Relaxed structures from a DFT study of In on Hf's site near the interface of amorphous HfO2 on amorphous In3GaZn2O8

They can include metastable forms and reference structures, such as a clean host or a free molecule. Learned potentials proposed many of the starting structures, and made any amorphous part.

A periodic cell (Ga10Hf39In31O160Zn20, net moment 1 μB), relaxed in HSE06:
260
Lattice="11 0 0 0 11 0 0 0 26.6804" pbc="T T T"
O 4.332 5.879 0.332
In 1.684 9.32 0.322
O 5.335 10.902 0.545
O 3.489 8.396 0.648
Zn 6.104 1.697 0.671
Ga 0.852 4.107 0.73
O 10.516 5.428 0.907
In 9.683 1.841 0.987
O 0.337 7.869 1.142
O 6.995 5.268 1.45
Zn 6.876 7.357 1.44
O 7.506 9.709 1.508
O 8.827 7.335 1.553
In 9.636 9.397 1.803
O 0.601 2.637 1.899
O 1.932 5.118 1.95
In 1.972 1.035 1.991
In 4.841 9.555 2.036
O 0.72 10.293 1.962
Zn 5.637 3.963 2.074
In 3.649 6.571 2.114
In 8.861 5.279 2.357
Ga 0.707 6.495 2.381
O 9.286 0.432 2.492
O 6.471 2.201 2.532
O 3.551 2.256 2.536
Zn 7.299 0.278 2.668
O 9.191 3.238 2.779
O 5.371 7.656 2.76
O 3.146 10.457 2.947
O 2.1 7.426 3.212
Zn 3.001 3.884 3.329
O 4.624 5.05 3.358
O 10.49 5.984 3.646
In 1.55 9.311 3.716
O 5.739 10.655 3.687
Zn 4.295 0.988 3.81
Zn 7.743 2.546 3.948
O 10.247 9.114 3.902
In 10.997 3.415 4.012
O 0.654 1.351 4.336
O 7.92 5.635 4.273
In 9.963 0.15 4.533
In 5.778 6.501 4.614
In 9.233 7.398 4.682
O 1.821 4.053 4.804
O 7.999 0.664 4.901
O 7.258 8.062 4.885
In 6.608 9.868 5.426
O 3.475 1.29 5.513
O 7.075 3.097 5.691
O 9.801 3.701 5.667
O 3.827 6.888 5.667
O 1.849 9.268 5.76
Ga 8.093 4.664 5.882
In 1.535 1.166 6.262
In 2.598 5.276 6.272
O 6.303 5.495 6.358
O 4.741 9.673 6.433
O 10.666 0.029 6.536
Ga 3.348 8.437 6.535
O 9.895 7.913 6.567
Ga 4.244 0.394 6.924
In 7.634 1.424 6.915
Zn 5.507 3.582 6.894
Zn 0.314 9.164 6.981
O 7.485 10.366 7.235
O 5.577 1.552 7.4
O 3.829 4.24 7.52
O 8.796 5.305 7.492
O 1.01 5.507 7.524
In 10.569 3.966 7.684
O 2.724 0.296 7.933
O 0.844 2.252 7.939
Ga 9.146 7.04 7.958
O 9.069 2.29 8.075
Zn 6.372 6.046 8.172
O 2.817 8.086 8.271
In 10.303 0.564 8.573
O 7.531 7.558 8.748
O 6.336 4.069 8.822
O 0.476 9.749 8.875
Zn 1.466 6.714 9.009
In 7.037 9.669 9.116
O 10.402 7.008 9.308
Zn 5.432 1.318 9.413
Zn 2.14 1.917 9.365
In 2.616 9.78 9.527
In 4.313 4.454 9.562
O 5.017 10.386 9.594
O 7.293 1.232 9.754
In 8.021 3.336 9.755
O 10.032 4.219 9.804
O 5.274 6.408 9.83
O 9.044 10.028 9.759
O 3.994 2.443 9.899
O 2.667 5.644 10.268
Ga 10.504 8.787 10.272
O 10.434 1.185 10.525
O 1.321 8.016 10.727
O 2.322 0.432 10.754
Ga 9.798 5.888 10.793
In 7.009 7.042 10.984
In 3.783 7.177 11.123
O 1.657 2.953 11.198
O 8.007 5.254 11.174
O 6.639 9.056 11.177
In 8.537 0.571 11.267
O 9.161 7.646 11.341
Ga 5.16 10.122 11.549
In 10.619 3.016 11.582
O 3.569 9.134 11.554
O 8.524 2.693 11.778
Zn 0.763 0.37 11.855
In 3.565 1.907 11.93
O 4.049 4.053 12.116
In 2.038 4.772 12.12
O 10.805 9.675 12.101
O 5.426 0.874 12.24
O 10.879 5.217 12.18
O 5.405 6.733 12.543
In 1.324 8.309 12.796
Zn 8.053 4.2 12.91
O 8.068 10.688 13.038
In 9.124 8.785 13.092
O 10.842 1.51 13.164
O 2.595 6.583 13.193
Ga 4.985 5.082 13.272
O 2.628 1.003 13.576
O 5.211 9.851 13.682
O 6.396 4.072 13.803
O 10.702 7.479 13.873
O 1.251 3.929 13.971
Zn 5.878 8.041 13.965
O 7.734 7.734 14.105
Hf 6.366 0.412 14.213
Zn 3.382 10.361 14.335
O 9.196 4.603 14.425
Hf 10.983 5.572 14.386
Zn 9.796 0.737 14.696
Hf 1.206 2.028 14.696
O 2.234 8.763 14.667
O 4.326 5.287 15.008
O 5.212 1.915 15.114
Hf 3.142 6.982 15.338
O 8.083 0.46 15.391
O 0.499 10.954 15.398
Zn 8.303 6.694 15.56
O 10.453 2.444 15.66
O 4.898 7.969 15.657
Hf 5.824 3.885 15.773
O 1.496 5.914 15.838
O 5.882 10.766 16.195
O 2.469 2.354 16.262
O 10.02 5.94 16.267
O 3.133 10.711 16.291
O 7.486 2.804 16.397
Hf 9.262 3.858 16.439
O 6.961 5.438 16.379
Hf 1.381 9.737 16.667
Hf 4.354 1.196 16.868
O 7.652 7.922 17.057
Hf 5.821 8.92 17.182
Hf 7.787 0.916 17.317
O 4.668 3.383 17.35
O 2.515 7.825 17.281
O 10.814 8.29 17.369
O 0.158 4.106 17.608
Hf 0.663 6.417 17.663
O 9.47 10.684 17.666
Hf 2.034 3.305 17.935
O 9.259 2.079 18.232
O 8.638 4.651 18.216
Hf 7.096 6.028 18.335
Hf 9.056 8.803 18.327
O 5.952 1.264 18.351
O 5.31 7.373 18.401
O 4.504 9.88 18.504
O 7.228 10.004 18.515
O 1.294 10.669 18.471
O 3.396 1.885 18.732
O 2.201 5.178 18.728
O 0.915 2.118 19.129
Hf 10.491 0.562 19.223
O 5.971 4.836 19.322
Hf 3.607 8.124 19.336
Hf 5.261 3.027 19.44
Hf 10.062 3.677 19.43
O 10.692 5.872 19.505
O 8.358 7.194 19.488
O 1.489 7.701 19.722
O 10.03 9.48 19.986
Hf 5.919 10.642 20.023
Hf 2.485 0.658 20.102
O 6.827 2.48 20.509
Hf 1.529 5.777 20.646
O 9.845 1.937 20.682
O 8.728 4.519 20.713
O 3.612 6.591 20.681
O 2.723 9.68 20.705
O 4.512 0.962 20.78
O 5.106 8.976 20.854
O 0.641 0.173 21.007
O 0.489 3.99 21.031
Hf 9.309 6.357 21.132
O 4.29 3.689 21.153
Hf 0.711 9.059 21.178
O 7.355 10.636 21.361
O 2.305 1.924 21.715
O 0.116 6.982 21.874
Hf 7.505 3.531 21.984
Hf 0.314 2.141 22.084
O 8.046 7.622 22.088
Hf 4.382 5.484 22.235
O 6.405 5.223 22.372
Hf 3.933 9.047 22.538
O 2.254 5.622 22.551
Hf 4.152 2.2 22.679
Hf 8.222 9.528 22.668
O 4.367 0.057 22.76
O 1.984 8.538 22.799
O 10.24 9.386 22.802
O 8.851 5.377 23.064
O 6.221 2.396 23.227
O 8.965 2.624 23.196
O 4.847 7.334 23.219
O 0.588 0.691 23.727
O 4.069 4.064 23.693
O 0.463 3.26 23.807
Hf 7.241 6.609 23.773
Hf 1.358 6.875 23.835
O 7.256 8.666 24.248
O 8.647 10.923 24.229
O 3.205 1.751 24.478
Hf 9.759 4.215 24.512
Hf 7.595 1.698 24.561
O 3.909 9.275 24.654
Hf 10.524 10.246 24.696
O 6.177 0.262 24.898
O 10.918 5.94 24.9
O 5.744 5.837 25.008
O 2.843 6.358 25.032
Hf 1.199 1.903 25.263
O 0.619 8.532 25.258
O 8.022 3.541 25.359
In 4.153 0.169 25.469
O 8.387 6.276 25.477
Hf 4.503 7.488 25.563
Hf 3.919 4.411 25.672
Hf 7.23 9.909 26.113
O 10.834 0.585 26.192
O 10.598 3.146 26.191
O 2.191 3.56 26.234
O 9.275 9.169 26.2
Zn 6.914 4.835 26.266
Hf 9.998 7.136 26.365
O 2.352 0.363 26.59
O 7.912 1.124 26.61
O 6.094 8.271 26.558
O 5.308 3.323 26.659

A periodic cell (Ga10Hf39In31O160Zn20, charge -1), relaxed in HSE06:
260
Lattice="11 0 0 0 11 0 0 0 26.6804" pbc="T T T"
In 1.753 9.269 0.237
O 4.338 5.771 0.328
O 5.218 0.014 0.607
O 3.492 8.295 0.739
Ga 0.835 4.084 0.766
O 10.524 5.405 0.928
In 9.657 1.828 0.954
Zn 5.062 1.879 1.102
O 0.45 7.789 1.102
O 7.045 5.328 1.432
Zn 6.932 7.423 1.435
O 7.478 9.643 1.497
O 8.891 7.355 1.576
In 9.629 9.416 1.784
In 1.907 0.95 1.94
O 0.605 2.599 1.931
O 0.705 10.212 1.906
O 1.946 5.066 1.988
In 4.845 9.518 1.984
In 3.669 6.53 2.1
Zn 7.194 0.42 2.229
O 3.568 2.158 2.445
Zn 5.931 4.138 2.404
In 8.908 5.279 2.353
Ga 0.742 6.47 2.397
O 9.234 0.434 2.489
O 6.445 2.297 2.524
O 9.18 3.225 2.787
O 5.389 7.629 2.774
O 3.116 10.421 2.945
Zn 3.031 3.828 3.273
O 2.128 7.359 3.279
O 4.617 5.041 3.444
O 5.78 10.715 3.566
O 10.507 5.984 3.662
In 1.53 9.252 3.687
Zn 4.226 0.86 3.849
O 10.255 9.108 3.89
Zn 7.764 2.427 3.963
In 0.008 3.365 4.003
O 7.908 5.639 4.25
O 0.656 1.294 4.321
In 9.938 0.129 4.514
In 5.768 6.577 4.659
In 9.232 7.399 4.662
O 1.859 3.983 4.771
O 7.274 8.098 4.896
O 8.012 0.684 4.963
In 6.63 9.944 5.322
O 3.467 1.315 5.513
O 7.074 3.098 5.688
O 9.815 3.688 5.652
O 3.828 6.902 5.684
O 1.836 9.294 5.742
Ga 8.1 4.655 5.852
In 2.602 5.259 6.22
In 1.522 1.113 6.253
O 4.733 9.703 6.332
O 6.316 5.512 6.353
O 10.641 0.017 6.531
Ga 3.34 8.467 6.511
O 9.898 7.904 6.552
Ga 4.252 0.399 6.916
Zn 5.512 3.596 6.87
In 7.62 1.425 6.954
Zn 0.305 9.159 6.97
O 7.425 10.361 7.213
O 5.561 1.57 7.404
O 3.836 4.254 7.494
O 8.807 5.294 7.464
O 1.023 5.495 7.489
In 10.575 3.958 7.668
O 2.729 0.275 7.916
O 0.845 2.234 7.923
Ga 9.145 7.028 7.939
O 9.075 2.298 8.075
Zn 6.368 6.044 8.171
O 2.814 8.099 8.245
In 10.3 0.563 8.567
O 7.536 7.543 8.741
O 6.335 4.074 8.814
O 0.472 9.748 8.863
Zn 1.475 6.709 8.977
In 7.028 9.648 9.089
O 10.405 7.003 9.288
Zn 5.424 1.314 9.416
Zn 2.132 1.913 9.357
In 4.306 4.454 9.538
In 2.615 9.77 9.524
O 5.017 10.383 9.579
O 7.29 1.246 9.736
In 8.021 3.345 9.749
O 9.033 10.028 9.736
O 10.033 4.218 9.792
O 5.268 6.408 9.83
O 3.985 2.445 9.889
O 2.66 5.636 10.244
Ga 10.497 8.785 10.254
O 10.421 1.184 10.519
O 2.314 0.429 10.741
O 1.321 8.016 10.703
Ga 9.795 5.887 10.774
In 7 7.038 10.988
In 3.772 7.16 11.137
O 1.645 2.945 11.18
O 8.005 5.251 11.166
O 6.643 9.056 11.159
In 8.523 0.567 11.255
O 9.157 7.644 11.323
O 3.571 9.128 11.527
Ga 5.161 10.114 11.543
In 10.608 3.012 11.586
Zn 0.755 0.367 11.846
O 8.513 2.692 11.77
In 3.56 1.905 11.923
O 4.042 4.051 12.113
In 2.03 4.762 12.101
O 10.795 9.67 12.074
O 5.421 0.872 12.223
O 10.872 5.217 12.159
O 5.405 6.735 12.547
In 1.317 8.305 12.773
Zn 8.039 4.194 12.908
O 8.065 10.686 13.033
O 2.597 6.575 13.147
In 9.118 8.781 13.079
O 10.823 1.496 13.155
Ga 4.968 5.084 13.278
O 2.618 0.996 13.559
O 5.207 9.845 13.663
O 6.388 4.09 13.808
O 10.696 7.476 13.847
O 1.224 3.91 13.938
Zn 5.87 8.038 13.987
O 7.73 7.729 14.097
Hf 6.358 0.411 14.219
Zn 3.377 10.361 14.331
O 9.2 4.573 14.411
Hf 10.969 5.564 14.362
O 2.244 8.762 14.616
Zn 9.789 0.719 14.705
Hf 1.19 2.014 14.687
O 4.315 5.3 15.009
O 5.216 1.925 15.101
Hf 3.124 7.002 15.337
O 8.071 0.464 15.395
O 0.494 10.938 15.385
Zn 8.29 6.726 15.586
O 10.447 2.429 15.664
O 4.889 7.973 15.677
Hf 5.82 3.903 15.787
O 1.483 5.896 15.796
O 2.465 2.373 16.223
O 10.009 5.952 16.236
O 5.856 10.756 16.173
O 3.119 10.713 16.284
O 7.487 2.82 16.393
Hf 9.266 3.863 16.439
O 6.944 5.462 16.39
Hf 1.372 9.737 16.694
Hf 4.342 1.207 16.851
O 7.648 7.949 17.067
O 2.445 7.831 17.21
Hf 5.814 8.936 17.207
Hf 7.792 0.934 17.327
O 4.65 3.397 17.342
O 10.788 8.296 17.384
O 0.151 4.124 17.583
Hf 0.652 6.421 17.628
O 9.474 10.705 17.677
Hf 2.035 3.326 17.903
O 9.254 2.103 18.239
O 8.653 4.679 18.208
O 5.95 1.278 18.314
Hf 7.092 6.031 18.358
O 5.324 7.405 18.445
Hf 9.044 8.826 18.357
O 4.506 9.907 18.523
O 7.223 10.037 18.522
O 1.289 10.692 18.472
O 3.364 1.886 18.669
O 2.189 5.197 18.693
O 0.906 2.16 19.118
Hf 10.497 0.59 19.234
O 5.991 4.808 19.316
Hf 10.073 3.704 19.435
Hf 5.248 2.994 19.461
O 10.707 5.905 19.493
O 8.357 7.205 19.504
Hf 3.665 8.177 19.462
O 1.551 7.752 19.761
O 10.035 9.51 19.996
Hf 5.898 10.704 20.043
Hf 2.509 0.705 20.111
O 6.849 2.447 20.503
Hf 1.553 5.806 20.631
O 3.653 6.545 20.645
O 4.531 1.063 20.703
O 9.847 1.973 20.7
O 8.727 4.523 20.722
O 2.726 9.751 20.754
O 5.066 9.034 20.912
O 0.643 0.214 21.005
O 0.497 4.024 21.03
Hf 9.32 6.36 21.148
O 4.324 3.694 21.157
Hf 0.724 9.098 21.198
O 7.331 10.633 21.383
O 2.308 1.963 21.714
O 0.128 6.998 21.87
Hf 7.507 3.494 21.997
Hf 0.328 2.175 22.092
O 8.066 7.625 22.103
Hf 4.424 5.504 22.236
O 6.442 5.221 22.381
O 2.278 5.656 22.528
Hf 4.166 2.15 22.689
Hf 3.905 9.172 22.659
Hf 8.227 9.537 22.681
O 1.969 8.573 22.819
O 10.244 9.413 22.795
O 4.193 0.069 23.063
O 8.885 5.377 23.073
O 6.218 2.378 23.257
O 8.921 2.636 23.272
O 4.839 7.373 23.261
O 4.077 4.081 23.636
O 0.611 0.703 23.72
O 0.442 3.276 23.824
Hf 7.285 6.595 23.807
Hf 1.379 6.875 23.832
O 8.661 10.936 24.234
O 7.321 8.646 24.28
O 3.205 1.925 24.571
Hf 9.727 4.233 24.561
Hf 7.555 1.696 24.673
Hf 10.535 10.268 24.691
O 3.746 9.154 24.835
O 6.208 0.182 24.909
O 10.96 5.926 24.913
O 5.791 5.817 25.006
O 2.833 6.297 25.041
O 0.605 8.518 25.237
In 4.161 0.158 25.324
Hf 1.203 1.921 25.262
O 8.047 3.515 25.482
O 8.454 6.24 25.481
Hf 3.855 4.325 25.602
Hf 4.508 7.407 25.588
Hf 7.283 9.905 26.092
O 10.869 0.582 26.196
O 10.604 3.137 26.217
O 9.316 9.163 26.216
O 2.163 3.538 26.303
Zn 6.777 4.7 26.308
O 5.284 3.219 26.444
Hf 10.053 7.134 26.362
O 2.377 0.329 26.563
O 7.981 0.973 26.641
O 6.063 8.3 26.568

A periodic cell (Ga10Hf39In31O160Zn20, charge -1), relaxed in HSE06:
260
Lattice="11 0 0 0 11 0 0 0 26.6804" pbc="T T T"
O 4.298 5.752 0.336
In 1.738 9.277 0.283
O 5.297 10.845 0.476
Zn 6.063 1.628 0.649
O 3.485 8.288 0.726
Ga 0.805 4.109 0.77
O 10.482 5.426 0.915
In 9.659 1.832 0.977
O 0.362 7.843 1.137
O 6.987 5.247 1.446
Zn 6.878 7.328 1.438
O 7.471 9.695 1.517
O 8.828 7.34 1.566
In 9.635 9.4 1.781
In 1.98 1.011 1.902
O 0.578 2.606 1.908
O 0.729 10.271 1.92
Zn 5.595 3.938 2.022
O 1.889 5.096 2.006
In 4.855 9.517 2.005
In 3.634 6.524 2.113
In 8.848 5.271 2.355
Ga 0.699 6.503 2.411
O 9.276 0.416 2.486
O 3.531 2.238 2.511
O 6.443 2.168 2.513
Zn 7.284 0.268 2.663
O 9.171 3.228 2.782
O 5.371 7.614 2.763
O 3.148 10.445 2.9
Zn 2.981 3.849 3.339
O 2.099 7.403 3.255
O 4.612 5.007 3.361
O 10.47 5.98 3.659
In 1.554 9.311 3.683
O 5.72 10.627 3.677
Zn 4.271 0.96 3.78
Zn 7.705 2.542 3.924
O 10.244 9.109 3.886
In 10.982 3.384 4.008
O 0.627 1.336 4.348
O 7.901 5.623 4.268
In 9.944 0.133 4.526
In 5.769 6.475 4.601
In 9.22 7.399 4.668
O 1.807 4.006 4.826
O 7.978 0.649 4.89
O 7.247 8.043 4.905
In 6.59 9.854 5.415
O 3.462 1.271 5.491
O 7.061 3.088 5.677
O 9.789 3.693 5.665
O 3.817 6.871 5.671
O 1.839 9.277 5.738
Ga 8.083 4.654 5.872
In 1.519 1.159 6.253
In 2.583 5.263 6.265
O 6.286 5.478 6.356
O 4.726 9.662 6.428
O 10.642 0.018 6.535
Ga 3.329 8.429 6.513
O 9.887 7.91 6.557
Ga 4.23 0.386 6.905
In 7.619 1.414 6.896
Zn 5.493 3.575 6.884
Zn 0.308 9.16 6.966
O 7.464 10.358 7.227
O 5.562 1.544 7.39
O 3.813 4.225 7.514
O 8.779 5.301 7.483
O 0.996 5.498 7.519
In 10.552 3.959 7.676
O 2.714 0.294 7.922
O 0.826 2.243 7.933
Ga 9.128 7.039 7.943
O 9.045 2.28 8.066
Zn 6.36 6.038 8.167
O 2.792 8.083 8.25
In 10.283 0.555 8.566
O 7.514 7.553 8.738
O 6.322 4.059 8.817
O 0.464 9.744 8.865
Zn 1.453 6.709 8.999
In 7.019 9.664 9.109
O 10.38 7.001 9.297
Zn 5.415 1.306 9.402
Zn 2.125 1.909 9.355
In 2.609 9.771 9.514
In 4.3 4.446 9.553
O 5 10.377 9.59
O 7.274 1.218 9.758
In 8.004 3.32 9.75
O 10.01 4.207 9.794
O 5.26 6.4 9.83
O 9.028 10.02 9.751
O 3.981 2.435 9.894
O 2.654 5.633 10.252
Ga 10.487 8.78 10.258
O 10.412 1.181 10.516
O 2.306 0.423 10.742
O 1.303 8.006 10.707
Ga 9.774 5.878 10.777
In 6.99 7.037 10.986
In 3.767 7.158 11.135
O 1.638 2.941 11.182
O 7.986 5.244 11.168
O 6.63 9.055 11.171
In 8.523 0.559 11.27
O 9.139 7.637 11.332
O 3.554 9.123 11.533
In 10.6 3.008 11.584
Ga 5.146 10.111 11.552
Zn 0.746 0.361 11.841
O 8.504 2.685 11.775
In 3.551 1.898 11.922
O 4.038 4.046 12.111
In 2.023 4.759 12.103
O 10.785 9.666 12.078
O 5.41 0.867 12.238
O 10.861 5.21 12.158
O 5.396 6.733 12.549
In 1.311 8.304 12.773
Zn 8.028 4.19 12.908
O 8.063 10.681 13.048
In 9.11 8.773 13.085
O 10.815 1.489 13.152
O 2.587 6.572 13.151
Ga 4.961 5.081 13.277
O 2.611 0.992 13.561
O 5.197 9.839 13.667
O 6.38 4.088 13.816
O 10.691 7.472 13.848
O 1.218 3.906 13.938
Zn 5.862 8.033 13.991
O 7.721 7.73 14.109
Hf 6.348 0.408 14.222
Zn 3.368 10.356 14.33
O 9.191 4.572 14.411
Hf 10.963 5.56 14.359
O 2.234 8.761 14.617
Zn 9.78 0.713 14.701
Hf 1.182 2.009 14.683
O 4.305 5.297 15.007
O 5.21 1.925 15.111
Hf 3.116 7 15.334
O 8.061 0.477 15.401
O 0.484 10.934 15.388
Zn 8.284 6.723 15.591
O 10.44 2.427 15.657
O 4.882 7.968 15.683
Hf 5.807 3.907 15.791
O 1.479 5.89 15.793
O 2.458 2.36 16.221
O 10.005 5.951 16.233
O 5.846 10.751 16.173
O 3.114 10.704 16.286
O 7.475 2.83 16.402
Hf 9.263 3.859 16.435
O 6.927 5.47 16.394
Hf 1.366 9.735 16.695
Hf 4.332 1.2 16.851
O 7.644 7.953 17.072
O 2.431 7.827 17.207
Hf 5.809 8.936 17.208
Hf 7.788 0.944 17.33
O 4.621 3.408 17.345
O 10.781 8.298 17.386
O 0.157 4.128 17.576
Hf 0.65 6.422 17.62
O 9.469 10.71 17.68
Hf 2.046 3.331 17.895
O 9.263 2.115 18.219
O 8.655 4.687 18.201
O 5.94 1.283 18.309
Hf 7.091 6.033 18.358
Hf 9.041 8.831 18.36
O 5.319 7.41 18.453
O 4.503 9.912 18.528
O 7.22 10.044 18.527
O 1.29 10.693 18.476
O 3.362 1.883 18.673
O 2.189 5.201 18.696
O 0.913 2.169 19.114
Hf 10.503 0.597 19.224
O 5.986 4.809 19.311
Hf 10.082 3.713 19.421
Hf 5.236 2.998 19.453
O 10.712 5.913 19.489
O 8.356 7.211 19.502
Hf 3.666 8.185 19.47
O 1.555 7.763 19.769
O 10.033 9.511 20.004
Hf 5.899 10.714 20.043
Hf 2.506 0.715 20.122
O 6.856 2.459 20.469
Hf 1.552 5.812 20.629
O 4.532 1.071 20.711
O 9.846 1.977 20.672
O 8.736 4.542 20.704
O 3.65 6.553 20.654
O 2.726 9.761 20.765
O 5.069 9.045 20.917
O 0.637 0.224 21.009
O 0.488 4.026 21.032
Hf 9.322 6.376 21.146
O 4.324 3.697 21.161
Hf 0.727 9.104 21.204
O 7.327 10.653 21.393
O 2.302 1.972 21.728
O 0.131 7.004 21.869
Hf 7.504 3.523 21.95
Hf 0.305 2.18 22.09
O 8.055 7.641 22.09
Hf 4.412 5.506 22.246
O 6.434 5.236 22.355
O 2.268 5.649 22.53
Hf 4.157 2.162 22.691
Hf 3.912 9.171 22.664
Hf 8.238 9.545 22.672
O 1.98 8.565 22.825
O 10.258 9.407 22.807
O 4.154 0.081 23.075
O 8.868 5.407 23.061
O 6.236 2.377 23.204
O 8.974 2.649 23.178
O 4.869 7.365 23.249
O 0.621 0.712 23.737
O 4.098 4.078 23.653
O 0.458 3.289 23.819
Hf 7.239 6.621 23.779
Hf 1.377 6.874 23.838
O 8.691 10.951 24.206
O 7.294 8.679 24.259
Hf 9.741 4.242 24.517
Hf 7.605 1.69 24.552
O 3.244 1.975 24.622
Hf 10.545 10.268 24.705
O 3.785 9.137 24.819
O 6.216 0.239 24.887
O 10.927 5.95 24.903
O 5.764 5.797 24.999
O 2.831 6.269 25.028
In 4.136 0.152 25.31
Hf 1.19 1.942 25.275
O 0.606 8.525 25.264
O 8.017 3.531 25.351
O 8.402 6.262 25.476
Hf 3.879 4.277 25.632
Hf 4.486 7.383 25.602
Hf 7.202 9.886 26.118
O 10.826 0.609 26.199
O 10.571 3.158 26.198
O 9.276 9.181 26.217
O 2.137 3.571 26.303
Zn 6.889 4.798 26.265
Hf 10.006 7.14 26.364
O 2.353 0.322 26.524
O 7.903 1.11 26.611
O 6.096 8.219 26.553
O 5.322 3.277 26.652
